Computed values

compound, space group, method, result
W5RuIr4, "P4/mmm, no. 123", r²SCAN, volume 14.9 Å³/atom
CsNpO2(CO3), "P63/mmc, no. 194", r²SCAN, net magnetic moment 0.00 μB/atom
AgPdF3, "P21/m, no. 11", r²SCAN, electron mass (at 8° from [10−1]) 1.3 m_e; electron mass (along b) 1.6 m_e; electron mass (at 14° from [101]) 5.1 m_e
TiTa2Se6, "C2/m, no. 12", r²SCAN+rVV10, mean Bader basin volume (Ti) 9.6 Å³; mean Bader basin volume (Ta) 13.4 Å³; mean Bader basin volume (Se) 27.9 Å³
wadeite-type Rb2ZrSi3O9, -, r²SCAN, field gradient Vzz (Rb) 6.16 ×10²¹ V/m²; field gradient's asymmetry (Rb) 0.00; quadrupole coupling size (Rb) 19.9 MHz; highest NQR line (Rb) 9.95 MHz; field gradient Vzz (Zr) -2.03 ×10²¹ V/m²; field gradient's asymmetry (Zr) 0.00
HfNb2Zn, "P4/mmm, no. 123", r²SCAN, colour CIELAB (L*) 80; colour CIELAB (a*) 2; colour CIELAB (b*) 1; colour CIELAB (C*) 2
Gd2YCuAl3Si2, "Amm2, no. 38", r²SCAN, "electrons per atom (filled shells, Gd 5d) 2.4; band centre from the Fermi level (filled shells, Gd 5d) -2.58 eV; electrons per atom (filled shells, Gd 4f) 7.0; band centre from the Fermi level (filled shells, Gd 4f) -5.14 eV; electrons per atom (filled shells, Y 4d) 2.2; band centre from the Fermi level (filled shells, Y 4d) -2.53 eV"
Cs3PO3S, "P21/m, no. 11", r²SCAN, field gradient Vzz (P) 3.53 ×10²¹ V/m²; field gradient's asymmetry (P) 0.11; field gradient Vzz (S) 14.4 ×10²¹ V/m²; field gradient's asymmetry (S) 0.02; quadrupole coupling size (S) 24.2 MHz; highest NQR line (S) 12.1 MHz